First-principles data

r²SCAN+rVV10 gives ZrO$_{2}$ in the antipolar orthorhombic phase, space group Pbca (No. 61) (clamped to the polar phase's (101) plane at -2% biaxial strain, in its own lowest orientation) an effective coordination number around Zr of 6.8, an average length of bonds to Zr of 2.137 Å, an effective coordination number around O of 3.4 and an average length of bonds to O of 2.135 Å. r²SCAN+rVV10 predicts that Sc-substituted perovskite SrZrO$_{3}$ (1 Sc_Zr + 1 H_i per 8 f.u.) (lowest arrangement found, stress-free, space group P1) (remark: not checked against measurements) has an effective number of nearest neighbors around Zr of 6, a maximum deviation of zirconium from its ideal crystallographic position of 0.13 Å, a mean Sc–X distance (X = bonded atom) of 2.096 Å, a shortest Sc–ligand distance of 2.007 Å, an effective number of nearest neighbors around Sc of 5.8 and a maximum deviation of scandium from its ideal crystallographic position of 0.15 Å.